{"compound": "Ti5Se4", "space_group": "I4/m", "system": "Sn substituting for Ti (7-fold site), 1 in 15", "method": "HSE06", "substitution energy [eV]": 3.1}